{"formula": "Co2NiSi6", "sg": "I4/mmm", "case": "-2% biaxial strain in the (001) plane", "xc": "PBEsol", "strain normal to the (001) plane [%]": 2.567}